SrScSi4 in #55 was studied in r2SCAN, where its unscreened free-electron (Drude) plasma energy equals 2.95 eV, its smallest principal Drude plasma energy ħω_p equals 2.28 eV, its lowest bulk plasmon energy equals 14.85 eV, its plasmonic FOM (−Re ε/Im ε) at 633 nm equals 0.33, its solar absorptivity of the opaque material equals 39 % and its luminous transmittance of a 10 nm thick film equals 31 %.
ZrBi2 in #140 was studied in r2SCAN+rVV10, where its unscreened free-electron (Drude) plasma energy equals 2.00 eV, its smallest principal Drude plasma energy ħω_p equals 1.76 eV, its lowest bulk plasmon energy equals 16.57 eV, its solar absorptivity of the opaque material equals 43 %, its luminous transmittance of a 10 nm thick film equals 15 % and its width of the hyperbolic frequency range equals 0.00 eV.
Ti4Ga3 in #191 was studied in r2SCAN, where its unscreened free-electron (Drude) plasma energy equals 3.78 eV, its smallest principal Drude plasma energy ħω_p equals 3.05 eV, its lowest bulk plasmon energy equals 17.25 eV, its plasmonic FOM (−Re ε/Im ε) at 633 nm equals 0.13, its solar absorptivity of the opaque material equals 41 % and its luminous transmittance of a 10 nm thick film equals 24 %.
RhPdCuZn in #216 was studied in r2SCAN, where its unscreened free-electron (Drude) plasma energy equals 5.10 eV, its plasmonic FOM (−Re ε/Im ε) at 633 nm equals 0.23, its solar absorptivity of the opaque material equals 38 %, its luminous transmittance of a 10 nm thick film equals 24 % and its ⟨ε2^inter⟩ (800–2500 nm) equals 32.
Ho7Co6Sn23 in #164 was studied in r2SCAN, where its unscreened free-electron (Drude) plasma energy equals 1.93 eV, its smallest principal Drude plasma energy ħω_p equals 1.72 eV, its lowest bulk plasmon energy equals 14.49 eV, its solar absorptivity of the opaque material equals 40 %, its luminous transmittance of a 10 nm thick film equals 15 % and its width of the hyperbolic frequency range equals 0.00 eV.
Sc2Cu6Al in #164 was studied in r2SCAN, where its unscreened free-electron (Drude) plasma energy equals 4.47 eV, its smallest principal Drude plasma energy ħω_p equals 4.26 eV, its lowest bulk plasmon energy equals 13.31 eV, its plasmonic FOM (−Re ε/Im ε) at 633 nm equals 1.0, its solar absorptivity of the opaque material equals 31 % and its luminous transmittance of a 10 nm thick film equals 38 %.
La2CoAgN in P4/mmm was studied in r2SCAN, where its unscreened free-electron (Drude) plasma energy equals 3.24 eV, its lowest bulk plasmon energy equals 10.52 eV, its solar absorptivity of the opaque material equals 46 %, its luminous transmittance of a 10 nm thick film equals 32 % and its ⟨ε2^inter⟩ (800–2500 nm) equals 27.
Within r2SCAN, V13W3 in #38 is found to have an unscreened free-electron (Drude) plasma energy of 6.90 eV, a smallest principal Drude plasma energy ħω_p of 6.84 eV, a lowest bulk plasmon energy of 10.88 eV, a solar absorptivity of the opaque material of 36 %, a luminous transmittance of a 10 nm thick film of 18 % and a width of the hyperbolic frequency range of 0.00 eV.
CaIrB in #187 was studied in r2SCAN, where its unscreened free-electron (Drude) plasma energy equals 5.09 eV, its smallest principal Drude plasma energy ħω_p equals 2.75 eV, its lowest bulk plasmon energy equals 1.72 eV, its width of the transparency window above the plasmon equals 0.00 eV, its solar absorptivity of the opaque material equals 47 % and its luminous transmittance of a 10 nm thick film equals 36 %.
Ta7Nb2Pd in #2 was studied in r2SCAN, where its unscreened free-electron (Drude) plasma energy equals 4.98 eV, its smallest principal Drude plasma energy ħω_p equals 3.73 eV, its lowest bulk plasmon energy equals 21.74 eV, its plasmonic FOM (−Re ε/Im ε) at 633 nm equals 0.50, its solar absorptivity of the opaque material equals 32 % and its luminous transmittance of a 10 nm thick film equals 25 %.
Pd2Pt9Zn in P4/mmm was studied in r2SCAN, where its unscreened free-electron (Drude) plasma energy equals 5.34 eV, its smallest principal Drude plasma energy ħω_p equals 4.27 eV, its plasmonic FOM (−Re ε/Im ε) at 633 nm equals 0.97, its solar absorptivity of the opaque material equals 22 %, its luminous transmittance of a 10 nm thick film equals 18 % and its width of the hyperbolic frequency range equals 0.00 eV.
Within r2SCAN, Sc4RhPt2Ag in #166 is found to have an unscreened free-electron (Drude) plasma energy of 4.76 eV, a smallest principal Drude plasma energy ħω_p of 4.58 eV, a lowest bulk plasmon energy of 11.68 eV, a plasmonic FOM (−Re ε/Im ε) at 633 nm of 0.53, a solar absorptivity of the opaque material of 38 % and a luminous transmittance of a 10 nm thick film of 49 %.
YIn2Al in #123 was studied in r2SCAN, where its unscreened free-electron (Drude) plasma energy equals 6.29 eV, its smallest principal Drude plasma energy ħω_p equals 6.02 eV, its lowest bulk plasmon energy equals 12.77 eV, its plasmonic FOM (−Re ε/Im ε) at 633 nm equals 0.28, its solar absorptivity of the opaque material equals 32 % and its luminous transmittance of a 10 nm thick film equals 13 %.
Within r2SCAN+rVV10, Ag2BiSbTe4 in #119 is found to have an unscreened free-electron (Drude) plasma energy of 2.06 eV, a smallest principal Drude plasma energy ħω_p of 1.33 eV, a lowest bulk plasmon energy of 15.10 eV, a plasmonic FOM (−Re ε/Im ε) at 633 nm of 0.00, a solar absorptivity of the opaque material of 32 % and a luminous transmittance of a 10 nm thick film of 14 %.
AgZnGa in #107 was studied in r2SCAN, where its unscreened free-electron (Drude) plasma energy equals 8.26 eV, its smallest principal Drude plasma energy ħω_p equals 6.36 eV, its lowest bulk plasmon energy equals 11.41 eV, its plasmonic FOM (−Re ε/Im ε) at 633 nm equals 0.81, its solar absorptivity of the opaque material equals 22 % and its luminous transmittance of a 10 nm thick film equals 18 %.
Within r2SCAN, IrZnIn2 in P63/mmc is found to have an unscreened free-electron (Drude) plasma energy of 4.95 eV, a smallest principal Drude plasma energy ħω_p of 3.40 eV, a lowest bulk plasmon energy of 14.13 eV, a solar absorptivity of the opaque material of 49 %, a luminous transmittance of a 10 nm thick film of 24 % and a width of the hyperbolic frequency range of 0.00 eV.